Simulation summary

[r2SCAN+rVV10] C10H16ClN (space group P2_1): density of states effective mass for electrons = 2.8 m₀, electron effective density of states (Nc) at 300 K = 1.2e+20 cm⁻³, energy separation to the next conduction band = 0.30 eV, mh* = 4.8 m₀, mh* (DOS) = 4.1 m₀, 300 K effective density of valence-band states NV = 2.1e+20 cm⁻³
[DFT-r2SCAN] ZrTaN3 (space group Pnma): density of states effective mass for electrons = 1.5 m₀, electron effective density of states (Nc) at 300 K = 4.4e+19 cm⁻³, energy separation to the next conduction band = 0.48 eV, mh* = 0.53 m₀, mh* (DOS) = 0.62 m₀, 300 K effective density of valence-band states NV = 1.2e+19 cm⁻³
[r2SCAN+U] Mg3MnO2(BO3)2 (space group C2/m): density of states effective mass for electrons = 11 m₀, electron effective density of states (Nc) at 300 K = 8.7e+20 cm⁻³, CB1–CB2 separation within the CBM spin channel = 0.13 eV, exchange splitting between the conduction band minima of the two spin channels = 0.75 eV, mh* = 1.4 m₀, mh* (DOS) = 0.98 m₀
[r2SCAN+U] CaYV2O6 (space group Pc): density of states effective mass for electrons = 8.6 m₀, electron effective density of states (Nc) at 300 K = 6.3e+20 cm⁻³, CB1–CB2 separation within the CBM spin channel = 0.01 eV, mh* = 6.2 m₀, mh* (DOS) = 11 m₀, 300 K effective density of valence-band states NV = 9e+20 cm⁻³